Computed values

clean ruthenium (0001) surface, reaction Ru(dmpd)2 → C14H21Ru* + H* (by C-H scission; Ru(dmpd)2 = bis(2,4-dimethylpentadienyl)ruthenium), A = 1.01 nm² per cell | optB88-vdW//r²SCAN+rVV10 (remark: r2SCAN+rVV10 missed its lab check on barriers; crowded by its periodic images) | ΔE‡ relative to the separated reactants -2.60 eV
amorphous HfO2 with 6.7 OH per nm², reaction [C2H3O2]* + HfCp2Cl2 → Cl* + [C2H3O2]Hf(C5H5)2Cl* (HfCp2Cl2 = dichlorobis(cyclopentadienyl)hafnium) at a full inhibitor layer of acetic acid (bound by AcOH + OH* → C2H3O2* + H2O; 6.7 per nm²), 1.19 nm² cell | HSE06-D3(BJ)//r²SCAN+rVV10 (remark: not checked against measurements; a higher saddle may lie on the way; an unconfirmed saddle; one patch of a glass that a learned potential made) | ΔE‡ relative to the separated reactants 0.35 eV | reaction barrier from the adsorbed state 1.33 eV
amorphous Si3N4 with 4.3 NH2 and 4.3 NH per nm², reaction [C2H4S2]H* + MoO2Cl2 → [C2H4S2]MoO2Cl* + HCl at a full inhibitor layer of 1,2-ethanedithiol (bound by ethanedithiol + NH2* → C2H5S2* + NH3; 3.4 per nm²), less one molecule per cell,, 1.16 nm² cell | r²SCAN+rVV10 (remark: not checked against measurements; its edge-sharing tetrahedra may be unusually reactive; one patch of a glass that a learned potential made; the reference layer relaxed to a lower form; the slab has a lower form) | ΔE‡ relative to the separated reactants 0.09 eV | reaction barrier from the adsorbed state 0.92 eV | ΔE_rxn (separated reactants → adsorbed products) -0.19 eV | ΔE_rxn (separated reactants → separated products) 0.04 eV
clean tungsten (110) surface, reaction HfCp(OMe)3 → C8H13HfO3* + H* (by C-H scission; HfCp(OMe)3 = (cyclopentadienyl)trimethoxohafnium) at a full inhibitor layer of acetylacetone (enol) (bound by Hacac → C5H7O2* + ½ H2; 2.7 per nm²), A = 1.48 nm² per cell | r²SCAN+rVV10 (remark: not checked against measurements) | ΔE‡ relative to the separated reactants 0.75 eV | reaction barrier from the adsorbed state 1.42 eV | ETS(inhibited) − ETS(uninhibited), each at its best site 4.05 eV | ΔE_rxn (separated reactants → adsorbed products) 0.03 eV
a-SiO₂ slab with 4.1 surface OH per nm², reaction [C4H10O2Si]H* + HfCp(NMe2)3 → [C4H10O2Si]Hf(C5H5)(NMe2)2* + HNMe2 (HfCp(NMe2)3 = (cyclopentadienyl)tris(dimethylamido)hafnium) at a full inhibitor layer of butyltrihydroxysilane (bound by Si(nBu)(OH)3 + H* → SiC4H11O2* + H2O; 2.8 per nm²), less one molecule per cell,, A = 1.45 nm² per cell | rev-vdW-DF2//r²SCAN+rVV10 (remark: not checked against measurements; one patch of a glass that a learned potential made; the slab has a lower form) | ΔE‡ relative to the separated reactants -0.89 eV | ΔE_rxn (separated reactants → adsorbed products) -1.80 eV | ΔE_rxn (separated reactants → separated products) -1.28 eV
clean TiN (100) facet, reaction [C5H7O2]* + Ru(tmm)(CO)3 → [C5H7O2]Ru(tmm)(CO)2* + CO (Ru(tmm)(CO)3 = tricarbonyl(trimethylenemethane)ruthenium) at a full inhibitor layer of acetylacetone (enol) (bound by Hacac → C5H7O2* + ½ H2; 3.4 per nm²), less one molecule per cell,, A = 1.78 nm² per cell | r²SCAN+rVV10 (remark: not checked against measurements; a structure isn't fully relaxed; from a constrained structure, not a true saddle) | ΔE‡ relative to the separated reactants 1.93 eV
amorphous Al2O3 with 7.2 OH per nm², reaction [C6H5N]H* + MoO2Br2 → [C6H5N]MoO2Br* + HBr at a full inhibitor layer of aniline (bound by aniline + OH* → C6H6N* + H2O; 4.5 per nm²), less one molecule per cell,, 1.11 nm² cell | optB88-vdW//r²SCAN+rVV10 (remark: not checked against measurements; one patch of a glass that a learned potential made; the slab has a lower form) | ΔE‡ relative to the separated reactants 0.32 eV | reaction barrier from the adsorbed state 1.06 eV | ΔE_rxn (separated reactants → adsorbed products) -0.17 eV | ΔE_rxn (separated reactants → separated products) 0.02 eV
bare Mo(110), reaction MoCl5 → MoCl4* + Cl* at a full inhibitor layer of pyrrole (bound by pyrrole → C4H4N* + ½ H2; 4.6 per nm²), 1.54 nm² cell | r²SCAN+rVV10 (remark: not checked against measurements; the inhibitors move aside, over an unknown barrier; the top may be a constrained point on the way into the layer) | ΔE‡ relative to the separated reactants -0.88 eV